| formula | space group | system | method | result |
|---|---|---|---|---|
| monoclinic KLiTiO3 | C2/c, No. 15 | (110)-oriented surface | r²SCAN | valence band maximum below the vacuum level 4.98 eV |
| monoclinic ordered SnTe0.25S0.75 | Pm, No. 6 | - | r2SCAN+rVV10 | ΔH_f -0.44 eV atom⁻¹ |